Calculated properties

We ran DFT (LDA) on Hf2SSe2Te in Pm (remark: doubtful: it includes the strain energy of another functional's geometry) and found that its formation energy from the elements is -1.27 eV/atom.
We ran DFT-PBEsol on the (010) facet of M'-lutetium orthotantalate in P2/c (5.4 Å thick film) and found that its specific surface energy is 0.67 J/m2.
We ran DFT-r2SCAN on Cd4MgZn3Te8 in I-4m2 and found that its hole effective mass (harmonic mean over directions) is 0.243 mₑ.
We ran DFT-r2SCAN on the (10-11) facet of PdNi in R-3m (4.6 Å thick film) and found that its DOS within ~0.2 eV of EF is 0.988 states/eV per atom, its spin polarization ratio near the Fermi energy is -61.60 % and its largest on-site spin moment is 1.068 μB.